DFT results

crystal	case	method	remark	E_ads for reactive adsorption from the gas phase (negative if exothermic) [eV]
F2 adsorbed on α-cristobalite SiO2(101) with 4.9 × 10¹⁴ single silanols per cm²	coverage 0.61 per nm², reacted: split into F (on Si) and OHF (with OH from the surface, unbound), 1 F-F bond opened	RPBE-D3//r2SCAN+rVV10	the same calculation in r2SCAN+rVV10 missed its lab check; other products may be lower	-1.97
atomic O adsorbed on hydroxylated wurtzite ZnO(10-10), with 3.0 terminal OH, 3.0 bridging OH and 3.0 H2O per nm²	coverage 0.75 per nm², reacted: O2H (with OH from the surface, on Zn)	r2SCAN+rVV10	not checked against measurements; other products may be lower	-1.87
C2H4 on a Si(100)-(2×1) slab whose dimers each hold one OH and one H, with all OH on the same side of the row	coverage 0.85 per nm², reacted: 2 of its C on 1 Si, inserted into a surface bond, and in the surface 1 Si-Si bond opened	ωB97M-V//r2SCAN+rVV10	not checked against measurements; other products may be lower	-1.43
H2Se adsorbed on hydroxylated monoclinic HfO2(-111), with 2.3 terminal OH and 2.3 bridging OH per nm²	coverage 0.76 per nm², reacted: split into SeH (on Hf) and H (on O), 1 Se-H bond opened	RPBE-D3//r2SCAN+rVV10	not checked against measurements; other products may be lower	-1.00
Si0.5Ge0.5(100) with OH on each dimer's Si and H on its Ge, on alternate sides of the row, with adsorbed CO	coverage 0.82 per nm², reacted: its C on 1 Ge and 1 Si, inserted into a surface bond, and in the surface 1 Ge-Si bond opened	ωB97M-V//r2SCAN+rVV10	not checked against measurements; one random arrangement of the alloy; other products may be lower	-0.04
Ta(NMe2)5 adsorbed on amorphous Al2O3 with 7.2 OH per nm²	coverage 0.45 per nm², reacted: TaC10H31N5 (with H from the surface, on O)	RPBE-D3//r2SCAN+rVV10	not checked against measurements; one small patch, and a learned potential made the glass; the surface is metastable, as it has a lower form; other products may be lower	-1.86
GeCl4 on the bare iridium (111) surface	coverage 0.98 per nm², reacted: split into GeCl3 (on Ir) and Cl (on Ir), 1 Ge-Cl bond opened	rev-vdW-DF2	the same calculation in r2SCAN+rVV10 missed its lab check; other products may be lower	-2.53
SF4 adsorbed on clean Ge(100)-(2×2), primitive cell, buckled dimers	coverage 0.78 per nm², reacted: split into SF2 (on Ge) and 2 × F (on Ge), 2 S-F bonds opened	ωB97M-V//r2SCAN+rVV10	the same calculation in r2SCAN+rVV10 missed its lab check; other products may be lower	-3.12